First-principles data

La2HfTiO4N2 (Pc) was studied in Meep, on r2SCAN with the gap of HSE06, where its metalens zone efficiency at 532 nm equals 64 %.
La3TiN4F (I4/mcm) was studied in Meep, on r2SCAN with the gap of HSE06, where its metalens zone efficiency at 532 nm equals 75 %.